Simulation summary

reaction cyclo[CH(SiI2)CHCHCHCH]* → cyclo[CH(SiI)CHCHCHCH]* + I* on Si-terminated hexagonal MoSi2(10-11) by RPBE//rev-vdW-DF2 (remark: the surface itself rearranges; no saddle, as the path falls straight to the products) → barrier along the proposed path, relative to the adsorbed reactant 0.48 eV
non-crystalline SiCN hydrogenated to 39 at.% H (cell formula Si₃₆N₂₂C₂₈H₅₄), one H2 molecule, most favorable site in one cell, center to nearest glass atom 2.59 Å before insertion, shortest contact after insertion 2.61 Å for H–H by PBE0-D3(BJ) on r2SCAN+rVV10 geometries (remark: not checked against measurements; the glass is a bond-switching model) → solution energy (relative to the free gas, negative if bound) -0.16 eV
gaseous di-sec-butylamine (HNsBu2), C atom (bonded to H, N and 2 C; one of 2 alike), single molecule in vacuum by r2SCAN ΔSCF on r2SCAN+rVV10 geometries → C 1s photoelectron peak position on a vacuum-referenced binding-energy scale calibrated with one experimental line 290.98 eV, C 1s binding energy shift relative to C bonded to 4 H in gas-phase CH₄ 0.14 eV, C 1s XPS shift due to initial-state effects, relative to C with 4 bonded H neighbors in CH₄ vapor 1.23 eV, C 1s final-state shift (screening part only) vs. C bonded to 4 H in CH₄(g) -1.09 eV
H₃O⁺-mediated Al–O bond hydrolysis in Al(OH)₂(H₂O)–OAl(OH)₂(H₂O) (Al₂O₃ cluster model) in aqueous solution, microsolvated by 3 additional H2O, c(etchant) = 1 mol/L, bond hydrolysis by DLPNO-CCSD(T)/CBS//B3LYP-D4 plus ωB97M-V/SMD solvation (remark: this method missed its lab check; includes the metal's uptake of water; the metal may hold too few waters; forms with a further bridge, which can be much lower, were left out) → reactant-complex free energy at 25 °C, referenced to the free reactants -41.9 kJ/mol, Gibbs energy of the activated complex for aluminum–oxygen bond rupture minus that of the isolated reactants at 25 °C 16.5 kJ/mol, G_rel of the product complex (25 °C, reference: infinitely separated reactants) -1.2 kJ/mol
nickel monoaluminide in Pm3̄m, Au dissolved, rich conditions defined by equilibrium with the elemental solids or by vacancy formation energies falling to zero, other intermetallic or compound phases disregarded by r2SCAN (remark: this method missed its lab check; this route is in doubt) → equilibrium Ea for Ni-vacancy-assisted diffusion from the ground-state site, Ni-rich 4.73 eV, activation energy for Ni-vacancy-mediated diffusion at equilibrium under Al-rich conditions, referenced to the most stable site 2.67 eV
Ag2 cluster adsorbed on monolayer WS₂, most favorable adsorption geometry found, cluster unreacted with the surface by HSE06+D3(BJ)//r2SCAN+rVV10 (remark: the same calculation in r2SCAN+rVV10 missed its lab check) → Eb = [n E_adatom/slab − E_cluster/slab − (n − 1) E_slab]/n 0.57 eV, energy required to detach a single atom from the cluster onto the bare surface as an isolated adatom 1.14 eV, mean adsorption energy per atom relative to free atoms (positive = exothermic) 1.28 eV
ferroelectric Pca2_1 Hf₀.₅Zr₀.₅O₂(001) film sandwiched between Ti-terminated TiN(111) electrodes under short-circuit conditions, 8 cation planes thick, ordered alloy, at +2% biaxial strain, rock-salt TiN strained to fit the film, abrupt single-domain model, polarization counted from cubic fluorite by r2SCAN+rVV10 (remark: the same calculation in HSE06 missed its lab check; a band edge is near the Fermi level in r2SCAN+rVV10, so carriers may spill into the film) → electron Schottky barrier height with polarization pointing away from the interface 0.75 eV, electron Schottky barrier height with polarization pointing toward the interface 0.25 eV, Schottky barrier for holes ΦBp (P away from the contact) 3.84 eV, p-type Schottky barrier with polarisation pointing towards the interface 4.34 eV
GaN (P63mc) with S on 1.39% of the N sites (6.1×10²⁰ cm⁻³), periodic array of neutral dopants, at the undoped r2SCAN lattice, no spin-orbit coupling by LAK on r2SCAN geometries (remark: not checked against measurements) → host-core-aligned shift of the valence band maximum (VBM) with doping -0.024 eV, spectral weight retained by the valence band edge 99 %, S contribution to the valence band maximum 0.4 %, conduction-band shift ΔEc relative to the undoped crystal, aligned at the host cores -0.008 eV, spectral weight PKm(k) of the conduction band edge state 99 %, S contribution to the conduction band minimum 0.5 %